{"compound": "TaAu4", "space_group": "I4/m", "method": "DFT-PBEsol", "C33 [GPa]": 235.2, "C44 [GPa]": 36.98, "Poisson's ratio (Hill)": 0.425, "longitudinal wave speed cL in a polycrystal [km/s]": 3.550, "transverse elastic wave velocity in the polycrystal [km/s]": 1.285, "θD from elastic constants [K]": 169.3}
{"compound": "MgLi2SiSe4", "space_group": "I-42m", "method": "DFT-r2SCAN", "C33 [GPa]": 47.49, "C44 [GPa]": 20.00, "frequency of the highest optical mode at Γ in the computed cell [cm-1]": 446.5, "Poisson's ratio (Hill)": 0.308, "longitudinal wave speed cL in a polycrystal [km/s]": 4.266, "transverse elastic wave velocity in the polycrystal [km/s]": 2.248}
{"compound": "Hf3Zr3GaSb2", "space_group": "P-62m", "method": "DFT-PBEsol", "C33 [GPa]": 169.7, "C44 [GPa]": 77.73, "Poisson's ratio (Hill)": 0.277, "longitudinal wave speed cL in a polycrystal [km/s]": 4.669, "transverse elastic wave velocity in the polycrystal [km/s]": 2.594, "θD from elastic constants [K]": 312.1}
{"compound": "RbLiPbCl6", "space_group": "P312", "method": "DFT-PBEsol", "C33 [GPa]": 15.53, "C44 [GPa]": 6.45, "Poisson's ratio (Hill)": 0.314, "longitudinal wave speed cL in a polycrystal [km/s]": 2.593, "transverse elastic wave velocity in the polycrystal [km/s]": 1.350, "θD from elastic constants [K]": 144.2}
{"compound": "V4MnAl", "space_group": "P4/mmm", "method": "DFT-PBEsol", "C33 [GPa]": 234.7, "C44 [GPa]": 71.09, "Poisson's ratio (Hill)": 0.348, "longitudinal wave speed cL in a polycrystal [km/s]": 6.729, "transverse elastic wave velocity in the polycrystal [km/s]": 3.250, "θD from elastic constants [K]": 464.9}
{"compound": "MgScAu2Si2", "space_group": "P-6m2", "method": "DFT-PBEsol", "C33 [GPa]": 143.9, "C44 [GPa]": 54.43, "Poisson's ratio (Hill)": 0.283, "longitudinal wave speed cL in a polycrystal [km/s]": 4.760, "transverse elastic wave velocity in the polycrystal [km/s]": 2.617, "θD from elastic constants [K]": 336.7}
{"compound": "Ta5Ga2C3", "space_group": "R-3m", "method": "DFT-PBEsol", "C33 [GPa]": 358.8, "C44 [GPa]": 166.3, "Poisson's ratio (Hill)": 0.242}
{"compound": "RhPt3Cu12", "space_group": "P4/mmm", "method": "DFT-HSE06", "C33 [GPa]": 200.6, "C44 [GPa]": 73.40, "Poisson's ratio (Hill)": 0.361}
{"compound": "Zr3Au2In", "space_group": "P4/mmm", "method": "DFT-PBEsol", "C33 [GPa]": 188.1, "C44 [GPa]": 83.99, "Poisson's ratio (Hill)": 0.345, "longitudinal wave speed cL in a polycrystal [km/s]": 4.086, "transverse elastic wave velocity in the polycrystal [km/s]": 1.989, "θD from elastic constants [K]": 246.3}
{"compound": "SrCuBi", "space_group": "P4/nmm", "method": "DFT-PBEsol", "C33 [GPa]": 70.11, "C44 [GPa]": 19.72, "Poisson's ratio (Hill)": 0.274}
{"compound": "Co4PdAl5", "space_group": "P4/mmm", "method": "DFT-r2SCAN", "C33 [GPa]": 278.9, "C44 [GPa]": 134.6, "Poisson's ratio (Hill)": 0.246, "longitudinal wave speed cL in a polycrystal [km/s]": 7.214, "transverse elastic wave velocity in the polycrystal [km/s]": 4.188, "θD from elastic constants [K]": 606.7}
{"compound": "RhGa4Al", "space_group": "I4/mcm", "method": "DFT-r2SCAN", "C33 [GPa]": 211.5, "C44 [GPa]": 14.22, "Poisson's ratio (Hill)": 0.367, "longitudinal wave speed cL in a polycrystal [km/s]": 4.559, "transverse elastic wave velocity in the polycrystal [km/s]": 2.088, "θD from elastic constants [K]": 275.6}
{"compound": "V5Ir4Pt", "space_group": "P4/mmm", "method": "DFT-PBEsol", "C33 [GPa]": 427.1, "C44 [GPa]": 169.2, "Poisson's ratio (Hill)": 0.298, "longitudinal wave speed cL in a polycrystal [km/s]": 5.634, "transverse elastic wave velocity in the polycrystal [km/s]": 3.024, "θD from elastic constants [K]": 422.0}
{"compound": "V2PtSi2", "space_group": "P4/mbm", "method": "DFT-PBEsol", "C33 [GPa]": 238.6, "C44 [GPa]": 139.0, "Poisson's ratio (Hill)": 0.281, "longitudinal wave speed cL in a polycrystal [km/s]": 6.283, "transverse elastic wave velocity in the polycrystal [km/s]": 3.465, "θD from elastic constants [K]": 486.1}
{"compound": "Fe11Co", "space_group": "P-6m2", "method": "DFT-HSE06", "C33 [GPa]": 659.9, "C44 [GPa]": 186.2, "Poisson's ratio (Hill)": 0.241}
{"compound": "Ta2MoSi2", "space_group": "P4/mbm", "method": "DFT-PBEsol", "C33 [GPa]": 308.7, "C44 [GPa]": 160.3, "Poisson's ratio (Hill)": 0.264, "longitudinal wave speed cL in a polycrystal [km/s]": 5.947, "transverse elastic wave velocity in the polycrystal [km/s]": 3.366, "θD from elastic constants [K]": 451.7}